Computed values

CaCu2Si (R-3m) was studied in MS0 (remark: doubtful: it includes the strain energy of another functional's geometry), where its energy of formation equals -0.23 eV/atom.
Co3IrTe8 (C2/m) was studied in r2SCAN (remark: doubtful: it includes the strain energy of another functional's geometry), where its energy of formation equals -0.19 eV/atom.
Within SOGGA, Mn3Hf2Ge (P6_3/mmc) (remark: doubtful: it includes the strain energy of another functional's geometry) is found to have an energy of formation of -0.48 eV/atom.
Within MACE-MPA-0 (machine-learned potential), Zr5Te6 (P-3m1) is found to have an energy of formation of -0.93 eV/atom.
Within PBEsol, Pb2ScBiO6 (R-3) is found to have an energy of formation of -1.70 eV/atom.
Within LDA, Cs2BaI4 (C2/m) (remark: doubtful: it includes the strain energy of another functional's geometry) is found to have an energy of formation of -1.92 eV/atom.
Zr4ScN5 (I4/m) was studied in PBEsol, where its energy of formation equals -1.99 eV/atom.
MoZr2Si2 (P4/mbm) was studied in PBEsol, where its energy of formation equals -0.87 eV/atom.
Within PET-MAD-S 1.6 (machine-learned potential), In2Ba3As4 (C2/m) is found to have an energy of formation of -1.06 eV/atom.
Within HSE06, Au8Pd8PtRuBa6 (P2) is found to have an energy of formation of -0.56 eV/atom.
CaTi2N3 (Immm) was studied in PET-OMat-S (machine-learned potential), where its energy of formation equals -1.54 eV/atom.
Within r²SCAN+rVV10, Pb3NiSr (I4mm) (remark: doubtful: it includes the strain energy of another functional's geometry) is found to have an energy of formation of -0.30 eV/atom.
Within rev-vdW-DF2, W4VSi10 (Fmmm) (remark: doubtful: it includes the strain energy of another functional's geometry) is found to have an energy of formation of -0.25 eV/atom.
Within r²SCAN-L, B82-AlZr2 is found to have an energy of formation of -0.39 eV/atom.
Ba4Si3Ge9 (Cm) was studied in PET-MAD-S 1.6 (machine-learned potential), where its energy of formation equals -0.30 eV/atom.
LaAuAl3Ga3 (P4mm) was studied in PBEsol, where its energy of formation equals -0.44 eV/atom.
Within LDA, an ultrathin sheet of SnMgAt4 (C2/m) (layer number N = 1) is found to have an energy of formation of -0.73 eV/atom.
Within PBEsol, In8Au4Ti3Zr (I4/mmm) is found to have an energy of formation of -0.31 eV/atom.
Within PBEsol, Ta3Nb3Co4Cu2 (I4/mmm) is found to have an energy of formation of -0.04 eV/atom.
An ultrathin sheet of YLiI4 (P2/m) (layer number N = 1) was studied in LDA, where its energy of formation equals -1.68 eV/atom.
Within SevenNet-0 (machine-learned potential), Al4InAs2Sb3 (R3m) is found to have an energy of formation of -0.25 eV/atom.
Al2Pt3Ca (P6/mmm) was studied in r2SCAN, where its energy of formation equals -1.11 eV/atom.
Within PBEsol, AgCu2 (I4/mmm) is found to have an energy of formation of 0.07 eV/atom.
Within OFR2, ZnIr2V (P4/mmm) (remark: doubtful: it includes the strain energy of another functional's geometry) is found to have an energy of formation of -0.43 eV/atom.